First-principles data

Sc3CoAg2 in Cmmm
functional: r2SCAN
density of states within about 0.4 eV of the Fermi level: 0.720 states/eV per atom

AlGeO3 in P-31m, (10-10) surface, 16.8 Å film
functional: WC
ionization potential: 6.6 eV